| crystal | symmetry | functional | formation enthalpy [eV/atom] |
|---|---|---|---|
| trigonal AgF6GeTl | P312 | AM05 | -2.00 |